| Crystal | Space group | System | Method | Remark | Result |
|---|---|---|---|---|---|
| Ti adatom on free-standing single-layer 1T-PtSe₂ with a V_Pt monovacancy | - | - | RPBE on r2SCAN+rVV10 geometries | the same calculation in r2SCAN+rVV10 missed its lab check; may not be converged; the atom pulls one of the sheet's from its place; a much deeper state that heals the lattice may be missing | binding energy at the most stable site, relative to the free atom (positive = bound) 9.58 eV |
| aqueous conversion of [Co(NH3)(OH)(H2O)4]²⁺ (octahedral, singlet) to [Co(NH3)(OH)(H2O)4]²⁺ (octahedral, quintet) | - | - | r2SCAN-D4/SMD//B3LYP-D4 with no outer waters | not checked against measurements | change in standard Gibbs free energy at 25 °C 22.8 kJ/mol |
| 4H-SiC | P63mc | P on Si's site next to interstitial H, in its lowest form at each charge | r2SCAN meta-GGA | not checked against measurements | minimum principal component of the elastic dipole tensor for q = 0 (positive = expansive) -1.1 eV; median of the three elastic dipole tensor eigenvalues for the defect with charge 0 (positive when the crystal tends to expand) 0.3 eV; maximum eigenvalue of the elastic dipole tensor P_ij for q = 0 (positive = expansive) 2.2 eV |
| CHF₃ adsorbed on dehydrated a-SiO₂ with strained, exposed Si sites and a free OH density of 1.4 nm⁻² | - | adsorbed as the whole molecule, 0.69 per square nanometre | r2SCAN+rVV10 | one small patch, and a learned potential made the glass; the surface is metastable, as it has a lower form | deformation energy of the substrate 0.02 eV; distortion energy of the adsorbate, E_dist,ads 0.01 eV; interaction energy of the deformed adsorbate and surface -0.48 eV; E_ads,nl (nonlocal dispersion part of the adsorption energy) -0.22 eV; zero-point vibrational energy difference upon adsorption 0.02 eV; highest adsorbate harmonic frequency 3135 1/cm |